Co5NiSi6 (C2/m) by MACE-MPA-0 (machine-learned potential) → E_form -0.40 eV atom⁻¹
CoAs2O6 (P-31m) by PBEsol → E_form -1.18 eV atom⁻¹
CsGeO6I (P312) by MACE-MPA-0 (machine-learned potential) → E_form -1.25 eV atom⁻¹
NaAg3HfTe4 (P-43m) by AM05 → E_form -0.46 eV atom⁻¹